Calculations on NaBa4Ga2B8O18Br3 (space group P4_2nm, No. 102) with r2SCAN meta-GGA yield a mean Bader basin volume (Na) of 10.2 Å³, a mean Bader basin volume (Ba) of 24.9 Å³, a mean Bader basin volume (Ga) of 8.8 Å³, a mean Bader basin volume (B) of 1.4 Å³, a mean Bader basin volume (O) of 15.0 Å³ and a mean Bader basin volume (Br) of 36.4 Å³.
Calculations on Mg4Pd9Al24 (space group P-1, No. 2) with r2SCAN meta-GGA yield a mean Bader basin volume (Mg) of 6.6 Å³, a mean Bader basin volume (Pd) of 35.1 Å³ and a mean Bader basin volume (Al) of 11.5 Å³.
Calculations on Sm3SbO3 (space group C2/m, No. 12) with r2SCAN meta-GGA yield a mean Bader basin volume (Sm) of 17.5 Å³, a mean Bader basin volume (Sb) of 41.1 Å³ and a mean Bader basin volume (O) of 15.4 Å³.
With r2SCAN meta-GGA, we obtain for La3Ni7Ge4 (space group C2/m) a mean Bader basin volume (La) of 20.2 Å³, a mean Bader basin volume (Ni) of 14.4 Å³ and a mean Bader basin volume (Ge) of 18.4 Å³.
With r2SCAN+rVV10, we obtain for Cs2TaNiSe4 (space group C2/c, No. 15) a mean Bader basin volume (Cs) of 38.8 Å³, a mean Bader basin volume (Ni) of 14.6 Å³, a mean Bader basin volume (Ta) of 15.9 Å³ and a mean Bader basin volume (Se) of 38.3 Å³.
With r2SCAN meta-GGA, we obtain for HfTi3N2 (space group C2/m, No. 12) a mean Bader basin volume (Hf) of 12.9 Å³, a mean Bader basin volume (Ti) of 14.3 Å³ and a mean Bader basin volume (N) of 11.7 Å³.
With r2SCAN meta-GGA, we obtain for YCu2Ge2 (space group P4/nmm, No. 129) a mean Bader basin volume (Y) of 15.7 Å³, a mean Bader basin volume (Cu) of 14.7 Å³ and a mean Bader basin volume (Ge) of 19.4 Å³.
Calculations on Ca2Sc2Sn2O (space group I4/mmm, No. 139) with r2SCAN meta-GGA yield a mean Bader basin volume (Ca) of 15.2 Å³, a mean Bader basin volume (Sc) of 11.7 Å³, a mean Bader basin volume (Sn) of 46.7 Å³ and a mean Bader basin volume (O) of 14.2 Å³.
With r2SCAN+rVV10, we obtain for Y4Bi3Te (space group I4/mmm, No. 139) a mean Bader basin volume (Y) of 17.4 Å³, a mean Bader basin volume (Bi) of 44.4 Å³ and a mean Bader basin volume (Te) of 42.0 Å³.
With r2SCAN+rVV10, we obtain for K2LaCeTe4 (space group P2/m, No. 10) a mean Bader basin volume (K) of 22.6 Å³, a mean Bader basin volume (La) of 23.8 Å³, a mean Bader basin volume (Ce) of 23.1 Å³ and a mean Bader basin volume (Te) of 53.1 Å³.
Calculations on Sc3PSe2 (space group Immm, No. 71) with r2SCAN meta-GGA yield a mean Bader basin volume (Sc) of 11.1 Å³, a mean Bader basin volume (P) of 28.0 Å³ and a mean Bader basin volume (Se) of 28.9 Å³.
Calculations on La4SbTe7 (space group P-4m2, No. 115) with r2SCAN+rVV10 yield a mean Bader basin volume (La) of 22.6 Å³, a mean Bader basin volume (Sb) of 31.8 Å³ and a mean Bader basin volume (Te) of 36.7 Å³.